| compound | space group | system | method | substitution energy [eV] |
|---|---|---|---|---|
| Ba2CaB2S6 | C2/m, No. 12 | substitutional P impurity at the S site (P_{S}) (site 1 of 2), 1 in every 18 substituted | PBEsol | 2.58 |